First-principles data

## Br2 on O-precovered Ru(0001) (quarter monolayer, hcp hollows, 2×2 periodicity), coverage 0.99 per nm², reacted: split into 2 × Br (on Ru), 1 Br-Br bond opened
RPBE results
shortest bond from adsorbate Br to surface Ru: 2.62 Å